Calculated properties

TiO<sub>2</sub> (space group Pmmn) by DFT (r2SCAN) => electronic contribution to the dielectric constant 5.44 [measured: TiO2 (rutile, P42/mnm): electronic permittivity = 7]
Zr<sub>3</sub>N<sub>2</sub> (space group Fddd) by DFT (PBEsol) => mean linear thermal expansion coefficient at room temperature (full QHA, PBEsol) 5.9 ppm/K, magnitude ratio of negative to positive mode contributions to the CTE at room temperature (PBEsol) 0.0 %